{"formula": "Fr2AsOClF4", "sg": "I4mm", "xc": "DFT (r2SCAN)", "remark": "doubtful: the cell and its end members may not have kept one structure", "alloy formation enthalpy from the I4mm parent compounds Fr2AsOF5 and Fr2AsOCl5 [meV atom⁻¹]": 29.95}